According to r2SCAN+rVV10 + spin-orbit coupling, Ge on S's site in free-standing monolayer 2H-MoS2 (remark: such values missed their lab check) has a transition level above valence band (+1/0) of -0.07 eV, a transition level below conduction band (+1/0) of 1.80 eV, a transition level relative to the vacuum level (+1/0) of -6.19 eV, a transition level above valence band (0/-1) of 1.02 eV, a transition level below conduction band (0/-1) of 0.71 eV and a transition level relative to the vacuum level (0/-1) of -5.11 eV.
According to r2SCAN on HSE06 geometries, a pair made of the silicon vacancy and oxygen substituting for carbon in 4H-SiC (4H polytype, charge 0, spin 1, on the hexagonal site of C and the quasi-cubic site of Si, about Cs symmetry, nucleus: C with 3 Si at 1.82 to 1.84 Å, with the most spin, mean of 2 alike) has a net spin on the atom (in its Voronoi cell) of 0.570 electrons.
According to r2SCAN on r2SCAN+rVV10 geometries, a β-Ga2O3 film (C2/m phase, (100) orientation, free-standing, 4 cation layers) (indexed with a = 12.2 Å, b = 3.0 Å, c = 5.8 Å, no adsorbates) (remark: not checked against measurements) has a surface energy (mean of both faces) of 0.67 J/m2, an energy relative to the bulk β (C2/m) phase of 184.2 meV per cation and a magnitude of the difference between its faces' vacuum levels of 0.01 eV.
At the harmonic transition-state theory on RPBE//rev-vdW-DF2 level, the reaction WOI3* → WI3* + O* on Si-terminated tetragonal WSi2(112) (remark: the surface itself rearranges; the saddle has no imaginary mode on a rigid slab) shows a log10 of the forward rate constant in s⁻¹ (200 °C) of 11.2, a log10 of the forward rate constant in s⁻¹ (300 °C) of 11.4, a log10 of the forward rate constant in s⁻¹ (400 °C) of 11.6 and a log10 of the backward rate constant in s⁻¹ (300 °C, per site at unit coverages) of 1.3.
At the HISS + one-dimensional multiphonon theory with HSE06 coupling level, a pair made of a substitutional tin dopant and a substitutional platinum dopant in Si-I (net magnetization 1 μB (q = +1), 0 μB (q = 0)) (remark: the spin is unsure; from an extrapolated curve; such values missed their lab check badly, and real capture can be far faster) shows a direct multiphonon capture cross-section at 300 K (hole capture at charge 0) of 1.4e-16 cm².
According to r2SCAN+rVV10, an adatom of Au on free-standing puckered monolayer GeS has a most stable charge with Fermi level in mid gap of 0.00 e.
At the HSE06 hybrid DFT level, iron substituting for gallium in α-GaN (charge -1, spin 2, about Cs symmetry, nucleus: N with 3 Ga at 1.90 to 1.91 Å and 1 Fe at 2.06 Å, 2.06 Å from the atom with the most spin) shows an isotropic ¹⁴N hyperfine coupling a of 2.85 MHz, an axial ¹⁴N hyperfine coupling b (A∥ = a + 2b) of 0.54 MHz, a quadrupole coupling eQVzz/h of ¹⁴N of -1.32 MHz, a field-gradient asymmetry η of 0.14, a net spin on the atom (in its Voronoi cell) of 0.054 electrons and a net s spin on the atom (in its PAW sphere) of 0.004 electrons.
According to PBEsol on r2SCAN geometries, diffusion of interstitial molybdenum in tantalum carbide (TaC) (Fm-3m, cubic) (remark: not checked against measurements) has a migration barrier (in all three dimensions) of 0.52 eV and a solution energy at the highest saddle (against bulk Mo) of 11.37 eV.
At the PBEsol ΔSCF on r2SCAN+rVV10 geometries level, a surface Ti atom (bonded to H and 8 Si, and to As of the adsorbate; level with the adsorbate-free surface's top heavy atom) beside reacted AsH3 (split into AsH2 (on Si and Ti) and H (on Si and Ti)) on clean C54-TiSi2(001) (adsorption density 0.64 nm⁻²) (remark: its lab check passed, but had no case like this; the thin slab distorts; the surface is metastable, as it has a lower form; its calibration, in a metal, may not carry over; other products may be lower) shows a core-level Ti 2p3/2 binding energy (from the Fermi level, calibrated to one measured line) of 453.89 eV.
According to r2SCAN ΔSCF, an O atom (neighbours Ga at 2.04 Å (which has 6 O), In at 2.12 Å (5 O), In at 2.19 Å (6 O), In at 2.26 Å (7 O)) in amorphous oxide of In and Ga in the atomic ratio 2:1 (pristine, quenched model 2) (remark: not checked against measurements; a learned potential made the glass) has a core-level O 1s binding-energy shift (relative to its element's mean in the defect-free film) of 0.46 eV.
According to r2SCAN-D4//ωB97X-D3(BJ), the gas-phase dissociative ionization e⁻ + WOF4(NHMe2) → WOF3(NHMe2) + F⁺ + 2 e⁻ (remark: not checked against measurements) has a thermochemical threshold energy at 0 K of 22.79 eV.
According to r2SCAN+rVV10, monoclinic (P21/c) HfO2 with In on 6.25% of the cation sites and compensating vacancies on 1.56% of the O sites (clamped to the polar phase's (111) plane at +2% biaxial strain, in its own lowest orientation, one quasi-random Hf30In2O63 cell) has a mean Bader charge of In of 1.99 e, a mean Bader charge of Hf of 2.72 e and a mean Bader charge of O of -1.36 e.
According to rev-vdW-DF2, an adatom of N on free-standing monolayer 1T-SnS2 (remark: a further charge may be stable) has a most stable charge with Fermi level in mid gap of 0.00 e.
According to r2SCAN meta-GGA, a Zn atom (bonded to 4 O; to 3 O without the defect; 3.87 Å from the defect) at an O vacancy holding one H (charge -1; as H on metal; the missing O was bonded to 1 In, 1 Ga and 2 Zn; nearest metals Zn at 1.6 Å, In at 1.6 Å, Zn at 2.1 Å, Zn at 2.4 Å and Ga at 2.9 Å) in amorphous In-Ga-Zn oxide (In:Ga:Zn = 1:1:4) (remark: not checked against measurements; a learned potential made the glass; it may ionize in a larger cell; metals trap two of the electrons, and in HSE06 such forms are almost never as stable as charge +1; without the cell's charged background, about 0.2 eV higher per unit of positive charge; with the core hole its sign may differ) has an initial-state Zn 1s binding-energy shift (relative to its element's mean in the defect-free film) of 0.31 eV and an initial-state Zn 1s binding-energy shift (relative to the same atom without the defect) of -0.39 eV.
According to r2SCAN meta-GGA, an O atom (neighbours Ga at 1.86 Å (which has 4 O), Zn at 1.99 Å (4 O), Zn at 2.08 Å (4 O), Zn at 2.15 Å (3 O); 3.47 Å from the defect) at an O vacancy (charge +1; the missing O was bonded to 4 Zn; nearest metals Zn at 1.8 Å, Zn at 2.4 Å, Zn at 2.5 Å, Zn at 2.5 Å and Ga at 3.2 Å) in amorphous Ga-Zn oxide (Ga:Zn = 1:2) (remark: not checked against measurements; a learned potential made the glass; this form is never the stable one in HSE06) has an isotropic ¹⁷O hyperfine coupling of -63.1 MHz, a principal ¹⁷O hyperfine value (smallest in size) of -57.1 MHz, a principal ¹⁷O hyperfine value (middle in size) of -57.2 MHz and a principal ¹⁷O hyperfine value (largest in size) of -75.1 MHz.
At the r2SCAN meta-GGA level, an O atom (bonded to 2 In and 1 Zn; 2.76 Å from the defect) at an O vacancy holding one H (charge -1; as H on metal; the missing O was bonded to 3 In; nearest metals In at 1.9 Å, In at 2.2 Å, In at 2.4 Å, In at 2.5 Å and Ga at 3.6 Å) in amorphous phase of In-Ga-Zn-O with 5:1:6 cation stoichiometry (remark: not checked against measurements; a learned potential made the glass; it may ionize in a larger cell; metals trap two of the electrons, and in HSE06 such forms are almost never as stable as charge +1; includes a lasting rearrangement of the glass; without the cell's charged background, about 0.2 eV higher per unit of positive charge; with the core hole its sign may differ) shows an initial-state O 1s binding-energy shift (relative to its element's mean in the defect-free film) of -0.08 eV and an initial-state O 1s binding-energy shift (relative to the same atom without the defect) of 0.04 eV.
At the B2GP-PLYP-D3(BJ)//ωB97X-D3(BJ) level, the gas-phase dissociative electron attachment e⁻ + GeF(OH)3 → Ge(OH)3⁻ + F (remark: not checked against measurements) shows a thermochemical threshold energy at 0 K of 3.01 eV.
According to LAK + Boltzmann transport with a constant relaxation time, intermetallic SrPt2Cd4 (P42/mnm, tetragonal) (after r2SCAN structural relaxation) (remark: the same calculation in r2SCAN missed its lab check on Hall coefficients for a constant mean free path; a component's sign depends on the scattering that is assumed) has an ordinary weak-field Hall coefficient at 295 K (negative if electron-like) (field along a) of 1.06 ×10⁻¹⁰ m³/C, an ordinary weak-field Hall coefficient at 295 K (negative if electron-like) (field along c) of 2.08 ×10⁻¹⁰ m³/C and an ordinary weak-field Hall coefficient at 295 K (negative if electron-like) (averaged over directions) of 1.40 ×10⁻¹⁰ m³/C.
At the r2SCAN ΔSCF on r2SCAN+rVV10 geometries level, a surface F atom (bonded to In; level with the surface's top heavy atom) of fluorinated bixbyite In2O3(111) slab with 10.1 F atoms per nm² of surface (remark: its lab check passed, but had no case like this; one of several forms of this termination) shows a core-level F 1s binding energy (from the vacuum level, calibrated to one measured line) of 688.70 eV.
At the HSE06 hybrid DFT level, barium zinc silicide (BaZn2Si2) (I4/mmm, tetragonal) (after r2SCAN structural relaxation) shows a product ρλ of resistivity and mean free path (constant mean free path, along a) of 27.5 ×10⁻¹⁶ Ω m², a product ρλ of resistivity and mean free path (constant mean free path, along c) of 40.5 ×10⁻¹⁶ Ω m² and a product ρλ of resistivity and mean free path (constant mean free path, from the conductivity's mean over directions) of 30.8 ×10⁻¹⁶ Ω m².
According to r2SCAN meta-GGA, fluorine substituting for oxygen in α-quartz GeO2 (charge +1, atom: Ge with 3 O at 1.71 to 1.72 Å and 1 F at 1.92 Å, 1.9 Å from the defect) has a Bader charge of Ge (ground state) of 2.51 e and a change in the Bader charge of Ge (from the perfect crystal) of -0.01 e.
At the PBE0-D3(BJ)//ωB97X-D3(BJ) level, the homogeneous gas reaction in which Ni(PF3)3 oxidatively adds SiH2Cl2 to afford Ni(SiH2Cl)Cl(PF3)3 (remark: the same calculation in ωB97M-V missed its lab check on transition metals' reaction enthalpies; a species has a lower, rearranged form) shows a reaction enthalpy at 298 K of 5.1 kJ/mol.
According to rev-vdW-DF2, SiH(NMe2)3 adsorbed on bare Pt(111) (coverage 0.94 per nm², reacted: split into SiC6H18N3 (on Pt) and H (on Pt), 1 Si-H bond opened) (remark: the same calculation in r2SCAN+rVV10 missed its lab check; other products may be lower) has a reactive adsorption energy from the gas (negative if exothermic) of -2.99 eV.
At the ωB97X-D3(BJ) level, the protolytic elimination of HBr from SiBr4 + CH3OH to form SiBr3OCH3 in the gas phase shows a Si-Br distance (reacting bond in the first reactant) of 2.18 Å, a Si-Br Mayer bond order (reacting bond in the first reactant) of 1.26, a Hirshfeld charge on the Si in the first reactant of 0.25 e, a H-O distance (reacting bond in the second reactant) of 0.96 Å and a H-O Mayer bond order (reacting bond in the second reactant) of 0.98.
At the r2SCAN+rVV10 level, Al-substituted polar orthorhombic HfO2 with Al on 6.25% of cation sites and 1.56% of the O sites vacant to compensate it (film orientation (001), biaxial strain +1%, one Hf30Al2O63 SQS, switching path: uniform, via tetragonal) (remark: not checked against measurements; the tetragonal structure is no minimum here, so the path may pass by others) shows a switching barrier of 48.6 meV per formula unit, an energy of the reversed state relative to the start, with the dopants left in place of 36.1 meV per formula unit and a spontaneous polarization (half the charge switched along c) of 40.5 μC/cm².
At the B2GP-PLYP-D3(BJ)//ωB97X-D3(BJ) level, the gas-phase dissociation Ti(vinyl)4 → Ti(vinyl)3 + C2H3 (remark: not checked against measurements) shows a bond dissociation energy at 0 K of 2.84 eV.
According to r2SCAN meta-GGA, an In atom (with a share of the trapped electrons; neighbours O at 2.13, 2.15 and 2.16 Å; nearest metal Ga at 2.60 Å; 2.11 Å from the defect) at an O vacancy holding one H (charge -1; as H on metal; the missing O was bonded to 1 Ga and 3 Zn; nearest metals Zn at 2.0 Å, Ga at 2.0 Å, In at 2.1 Å, Zn at 2.8 Å and Ga at 2.9 Å) in InGaZnO4 (amorphous, quench rate = 3 K/ps) (remark: not checked against measurements; a learned potential made the glass; metals trap two of the electrons, and in HSE06 such forms are almost never as stable as charge +1; without the cell's charged background, about 0.2 eV higher per unit of positive charge; with the core hole its sign may differ) has an initial-state In 1s binding-energy shift (relative to its element's mean in the defect-free film) of 0.40 eV and an initial-state In 1s binding-energy shift (relative to the same atom without the defect) of -0.10 eV.
According to PBEsol on r2SCAN+rVV10 geometries, perovskite-type SrTiO3 incorporating 1 Al on the Ti sublattice and 1 H in the interstices per 4 formula units (minimum-energy configuration among those sampled, fully optimized, P1 symmetry, a ≤ b ≤ c in pseudocubic notation) (remark: this method missed its lab check) has an optical permittivity along a of 5.28, an optical permittivity along b of 5.46 and an optical permittivity along c of 5.21.
According to HSE06 on r2SCAN geometries, an O atom (bonded to 1 In and 2 Zn; 2.78 Å from the defect) at an O vacancy (charge 0; the missing O was bonded to 1 Ga and 3 Zn; nearest metals Zn at 1.5 Å, Zn at 1.6 Å, Zn at 1.6 Å, Ga at 2.7 Å and In at 3.5 Å) in amorphous phase of In-Ga-Zn-O with 1:2:1 cation stoichiometry (remark: such values missed their lab check; a learned potential made the glass) has a quadrupole coupling C_Q of ¹⁷O of 4.98 MHz.
According to ωB97M-V//r2SCAN+rVV10 with a CCSD(T) cluster correction, the reaction SiH2Cl2(g) + Cl* → H* + SiHCl3(g) (exchange with a surface group; the two bonds swap partners) at a surface Ge atom on Cl-terminated Ge(110) (surface supercell of 1.36 nm²) (remark: not checked against measurements; includes the strain of a crowded layer) has an activation barrier (from the adsorbed state) of 2.29 eV, a transition-state energy (relative to the separated reactants) of 1.94 eV, a reverse barrier (from the adsorbed products) of 3.02 eV and an overall barrier (largest rise from any state to a later one, desorption included) of 2.29 eV.
At the RPBE-D3//r2SCAN+rVV10 level, SiH4 adsorbed on hydroxylated α-Al2O3(1-102), with 4.1 terminal OH and 4.1 bridging OH per nm² (coverage 0.82 per nm², intact) (remark: not checked against measurements) shows an adsorption energy (negative if bound) of -0.46 eV.
According to ωB97X-D3(BJ), gaseous TaF3Cl (name: chlorotrifluorotantalum) has a zero-point energy of 0.200 eV, a lowest harmonic wavenumber of 116 cm-1 and a highest harmonic wavenumber of 696 cm-1.